Crystal	Space group	Method	Result
GaCo₅Mg₂B₂	P4/mbm	r2SCAN meta-GGA	number of electrons in occupied 2p states per B atom 2.8; occupied B 2p band center relative to the Fermi level -4.24 eV
SnGa₂Au₅La	P4/mmm	r2SCAN meta-GGA	number of electrons in occupied 4s states per Ga atom 1.2; occupied Ga 4s band center relative to the Fermi level -7.32 eV; number of electrons in occupied 4p states per Ga atom 2.4; occupied Ga 4p band center relative to the Fermi level -3.50 eV; number of electrons in occupied 5s states per Sn atom 1.8; occupied Sn 5s band center relative to the Fermi level -6.96 eV
BaAu6Sn8	R-3	r2SCAN meta-GGA	number of electrons in occupied 5p states per Sn atom 2.6; occupied Sn 5p band center relative to the Fermi level -3.07 eV
C16H28O2S2Si4	P-1	r2SCAN+rVV10	number of electrons in occupied 2p states per O atom 5.1; DOS-weighted average of E − E_VBM over occupied O 2p states -3.77 eV; number of electrons in occupied 3p states per S atom 3.7; DOS-weighted average of E − E_VBM over occupied S 3p states -2.73 eV
In₃CuLa₁₂	P4/mmm	r2SCAN meta-GGA	number of electrons in occupied 5s states per In atom 1.2; occupied In 5s band center relative to the Fermi level -5.14 eV; number of electrons in occupied 5p states per In atom 2.1; occupied In 5p band center relative to the Fermi level -1.17 eV
NbMnNiIr	Pmmm	r2SCAN meta-GGA	number of electrons in occupied 5d states per Ir atom 8.0; occupied Ir 5d band center relative to the Fermi level -3.56 eV
Sn₂In₃Ca	Cmmm	r2SCAN meta-GGA	number of electrons in occupied 5p states per Sn atom 2.5; occupied Sn 5p band center relative to the Fermi level -2.90 eV
Al₄FeLa₂Ge₂	I4/mmm	r2SCAN meta-GGA	number of electrons in occupied 3p states per Al atom 2.0; occupied Al 3p band center relative to the Fermi level -3.46 eV; number of electrons in occupied 4s states per Ge atom 1.3; occupied Ge 4s band center relative to the Fermi level -8.41 eV; number of electrons in occupied 4p states per Ge atom 2.8; occupied Ge 4p band center relative to the Fermi level -2.60 eV
Ba₃As₂O₈	R3̄m	r2SCAN meta-GGA	number of electrons in occupied 5p states per Ba atom 5.9; DOS-weighted average of E − E_VBM over occupied Ba 5p states -10.08 eV; number of electrons in occupied 4s states per As atom 0.5; DOS-weighted average of E − E_VBM over occupied As 4s states -7.22 eV; number of electrons in occupied 4p states per As atom 1.2; DOS-weighted average of E − E_VBM over occupied As 4p states -3.86 eV
Ba2SrPd2	P4/mbm	r2SCAN meta-GGA	number of electrons in occupied 5p states per Ba atom 6.0; occupied Ba 5p band center relative to the Fermi level -13.95 eV; number of electrons in occupied 4d states per Pd atom 9.7; occupied Pd 4d band center relative to the Fermi level -2.46 eV
MnFe4SiB2	I4/mcm	r2SCAN meta-GGA	number of electrons in occupied 2p states per B atom 2.8; occupied B 2p band center relative to the Fermi level -4.90 eV
Pd₂Ni₂Ti₂HfAs₄	Pm	r2SCAN meta-GGA	number of electrons in occupied 4d states per Pd atom 9.2; occupied Pd 4d band center relative to the Fermi level -3.78 eV; number of electrons in occupied 4s states per As atom 1.6; occupied As 4s band center relative to the Fermi level -12.22 eV; number of electrons in occupied 4p states per As atom 3.8; occupied As 4p band center relative to the Fermi level -4.39 eV
K₂Fe₃(P₂O₇)₂·2H₂O	P2₁/c	r2SCAN+U	number of electrons in occupied 3p states per K atom 6.0; DOS-weighted average of E − E_VBM over occupied K 3p states -13.29 eV; number of electrons in occupied 3d states per Fe atom 6.2; DOS-weighted average of E − E_VBM over occupied Fe 3d states -3.38 eV; number of electrons in occupied 1s states per H atom 0.4; DOS-weighted average of E − E_VBM over occupied H 1s states -8.76 eV
La2InSe	Cmcm	r2SCAN+rVV10	number of electrons in occupied 5d states per La atom 2.1; occupied La 5d band center relative to the Fermi level -2.11 eV; number of electrons in occupied 4f states per La atom 0.1; occupied La 4f band center relative to the Fermi level -1.88 eV; number of electrons in occupied 5s states per In atom 1.1; occupied In 5s band center relative to the Fermi level -5.18 eV
GaIrTh	P6̄2m	r2SCAN meta-GGA	number of electrons in occupied 4s states per Ga atom 1.1; occupied Ga 4s band center relative to the Fermi level -6.50 eV; number of electrons in occupied 4p states per Ga atom 2.0; occupied Ga 4p band center relative to the Fermi level -2.84 eV
Tl3UI7	P1	r2SCAN+U	number of electrons in occupied 5p states per I atom 5.2; DOS-weighted average of E − E_VBM over occupied I 5p states -1.35 eV
Y5Rh4In	P4/mmm	r2SCAN meta-GGA	number of electrons in occupied 4d states per Y atom 2.0; occupied Y 4d band center relative to the Fermi level -2.43 eV; number of electrons in occupied 4d states per Rh atom 8.4; occupied Rh 4d band center relative to the Fermi level -2.49 eV; number of electrons in occupied 5s states per In atom 1.2; occupied In 5s band center relative to the Fermi level -5.68 eV
SnGa₃Pt₄La₂	P4̄m2	r2SCAN meta-GGA	number of electrons in occupied 5p states per Sn atom 2.6; occupied Sn 5p band center relative to the Fermi level -3.49 eV
Mg₃Rb₂SiAs₄	C222	r2SCAN+rVV10	number of electrons in occupied 4p states per Rb atom 6.0; DOS-weighted average of E − E_VBM over occupied Rb 4p states -11.47 eV; number of electrons in occupied 3p states per Si atom 2.5; number of electrons in occupied 4s states per As atom 1.7; DOS-weighted average of E − E_VBM over occupied As 4s states -9.94 eV; number of electrons in occupied 4p states per As atom 4.5
Pd₉FeHf₂	P4/mmm	r2SCAN meta-GGA	number of electrons in occupied 5d states per Hf atom 2.7; occupied Hf 5d band center relative to the Fermi level -3.29 eV; number of electrons in occupied 3d states per Fe atom 6.3; occupied Fe 3d band center relative to the Fermi level -4.19 eV; number of electrons in occupied 4d states per Pd atom 9.3; occupied Pd 4d band center relative to the Fermi level -3.10 eV
BaCa2Zn	Immm	r2SCAN meta-GGA	number of electrons in occupied 5p states per Ba atom 6.0; occupied Ba 5p band center relative to the Fermi level -14.34 eV; number of electrons in occupied 3d states per Zn atom 10; occupied Zn 3d band center relative to the Fermi level -7.16 eV
HfBa₅N₄F₂	Amm2	r2SCAN meta-GGA	number of electrons in occupied 5p states per Ba atom 5.9; DOS-weighted average of E − E_VBM over occupied Ba 5p states -12.81 eV; number of electrons in occupied 5d states per Hf atom 2.5; DOS-weighted average of E − E_VBM over occupied Hf 5d states -1.94 eV; number of electrons in occupied 2p states per N atom 4.5; DOS-weighted average of E − E_VBM over occupied N 2p states -1.25 eV
UCr₄Se₈	R3̄m	r2SCAN meta-GGA	number of electrons in occupied 3d states per Cr atom 4.7; occupied Cr 3d band center relative to the Fermi level -2.18 eV; number of electrons in occupied 6d states per U atom 2.3; number of electrons in occupied 5f states per U atom 3.0; occupied U 5f band center relative to the Fermi level -0.77 eV; number of electrons in occupied 4p states per Se atom 4.5
Ni₂TaTe₃	P2₁/m	r2SCAN+rVV10	number of electrons in occupied 3d states per Ni atom 8.9; occupied Ni 3d band center relative to the Fermi level -1.93 eV; number of electrons in occupied 5d states per Ta atom 4.1; occupied Ta 5d band center relative to the Fermi level -2.86 eV; number of electrons in occupied 5s states per Te atom 1.8; occupied Te 5s band center relative to the Fermi level -11.65 eV